Computed values

* CuAl2 (copper dialuminide) in #140, vacancy-mediated lanthanum diffusion, Al-site substitutional–vacancy pair, vacancy also on the Al site: r2SCAN meta-GGA m_La, lowest-energy state 0 μB, relaxation volume in the lowest-energy state 8.6 Å³, minimum La-Al distance in the ground state 2.98 angstrom, minimum La-Cu distance in the ground state 3.21 angstrom